| formula | system | theory | remark | result |
|---|---|---|---|---|
| β-Ga₂O₃ | zinc substituting for gallium (ZnGa), charge 0, spin 1/2, on the Ga site with 4 O at a mean 1.84 Å, about Cs symmetry, nucleus: O with 1 Zn at 2.02 Å and 2 Ga at 2.04 to 2.05 Å, with the most spin | r2SCAN on HSE06 geometries | - | oxygen-17 quadrupole coupling constant (QCC) -11.2 MHz; site spin magnetisation (Voronoi-cell integration) 0.747 electrons |
| aqueous-phase H₂O₂ oxidation of the Ge-H bond in the Ge(GeH₃)₂F-H cluster model of Ge | reactants plus 3 explicit H2O, etchant conc. 1 M, multistep oxidative route | ωB97M-V/C-PCM//B3LYP-D4 | this method missed its lab check; probably too high, as this functional overestimates saddles with a long O-O bond; ωB97M-V's barriers for Ge and SiGe are far above those from measured etch rates | effective activation Gibbs energy at 25 °C (maximum rise above the lowest preceding minimum, reactants included) 153.2 kJ/mol; log10(k_Eyring/s⁻¹) per bond at 25 °C with 1 mol/L etchant -14.1 |
| gas-phase reaction Si(NEt2)(OMe)3 → Si(NHEt)(OMe)3 + C2H4 | - | r2SCAN-D4//PBE0-D3(BJ) | not checked against measurements | one-step activation enthalpy at 298 K 276.3 kJ/mol |
| *CH₂C(O)O + *O → *CHC(O)O + *OH on Mo(110) | - | optB88-vdW//rev-vdW-DF2 | not checked against measurements | reaction energy at infinite separation of the adsorbed species 1.20 eV |